Calculated properties

* SrSmO(BO₃) [R32, rhombohedral]: DFT-PBEsol (remark: 4f moments left out) magnetic moment 0.0 μ_B/atom
* Na₂C₂O₄ [I4₁/amd, tetragonal]: DFT (r2SCAN) magnetic moment 0.0 μ_B/atom
* La2SiO4I2 [P21/c]: r2SCAN+D4 magnetic moment 0.0 μ_B/atom
* Na2S2O8 [P-1]: DFT (r2SCAN) magnetic moment 0.0 μ_B/atom
* Li₂O₂ [P6̄2m, hexagonal]: DFT (r2SCAN) magnetic moment 0.0 μ_B/atom
* LiScZn4 [Pmmm]: r2SCAN+rVV10 magnetic moment 0.0 μ_B/atom
* CaPd5 [P6/mmm]: DFT (r2SCAN) magnetic moment 0.0 μ_B/atom
* Pd2SBr2 [I41/amd]: rev-vdW-DF2 magnetic moment 0.0 μ_B/atom